Task: estimate the revPBE result for BaCaTiSnO6 (space group I-4, tetragonal) (at the lattice parameters of SrCaTiSnO6) (remark: doubtful).
Answer: harmonic average of the effective mass of holes over crystal directions 1.500 m_0

Task: estimate the DFT-LDA result for Cs2AgYF6 (space group Fm-3m, cubic) (at the lattice parameters of Cs2NaYF6) (remark: doubtful).
Answer: harmonic average of the effective mass of holes over crystal directions 1.995 m_0

Task: estimate the LAK result for LaScAl2O6 (space group R32).
Answer: harmonic average of the effective mass of holes over crystal directions 1.052 m_0

Task: estimate the r²SCAN result for SnSi5C6 (space group P3m1, trigonal).
Answer: harmonic average of the effective mass of holes over crystal directions 0.593 m_0